InGaZnO4 (amorphous), O atom (bonded to 1 In, 1 Ga and 1 Zn at 1.82 to 2.10 Å), undefected host, quenched structure no. 6
functional: r2SCAN
remark: such values missed their lab check; a learned potential made the glass
¹⁷O quadrupolar coupling constant C_Q: -3.19 MHz
quadrupole asymmetry parameter η: 0.68